{"formula": "surface reaction WBr₂(ads) + H(ads) → WBr(ads) + HBr(ads) on W(110)", "xc": "optB88-vdW//rev-vdW-DF2", "remark": "this method puts whole depositions too far uphill", "reaction energy (each species adsorbed separately) [eV]": 2.47}